Task: estimate the r2SCAN+rVV10 result for a Si•(O₂Si) dangling bond near the Si(110)/SiO2 boundary (1.4 Å into the amorphous SiO2 from interface 1, total charge 0, reaction: Si-F + H2O → Si-OH + HF) (remark: one path at one site in one model; the products have a lower arrangement; not checked against measurements).
Answer: ΔE_rxn 1.07 eV